First-principles data

## orthorhombic Bi4Ba5 in Cmce
r2SCAN+rVV10 results
electron mass (along c): 0.84 m_e
electron mass (along b): 1.3 m_e
electron mass (along a): 2.7 m_e